compound; space group; system; method; volume [Å³/atom]
Sr₂SnZrO₆; Amm2; at a pressure of 4 GPa; rigid-ion Morse (force field); 14
NbWSe₄; P6̄m2; -; GFN1-xTB (tight binding); 18